When IrNpCu2O8 (space group Cmmm) is calculated with HSE06, the theoretical electronic band gap is 0.24 eV.
We ran r2SCAN on L12 AgCu3 (space group Pm-3m) and found that its imaginary part of the interband dielectric function at 0.5 eV is 19, its imaginary part of the interband dielectric function at 0.75 eV is 5.2, its imaginary part of the interband dielectric function at 1 eV is 1.9, its imaginary part of the interband dielectric function at 1.25 eV is 0.81, its imaginary part of the interband dielectric function at 1.5 eV is 0.41 and its imaginary part of the interband dielectric function at 2 eV is 5.4.
When cubic Laves phase Co2Nb is calculated with r2SCAN, the net magnetic moment μ is 1.11 μB per atom.
We ran r2SCAN on ZnCu2Pt (space group P4/mmm) and found that its Drude plasma energy ħΩ_p is 6.64 eV, its rms Fermi velocity ⟨v_F²⟩^(1/2) is 10.7 ×10⁵ m/s, its interconnect figure of merit ρλ is 12.4 ×10⁻¹⁶ Ω m², its lowest free-carrier plasma energy is 4.89 eV, its maximum plasma energy ħω_p is 7.36 eV and its resistivity–mean free path product along the best axis is 10.4 ×10⁻¹⁶ Ω m².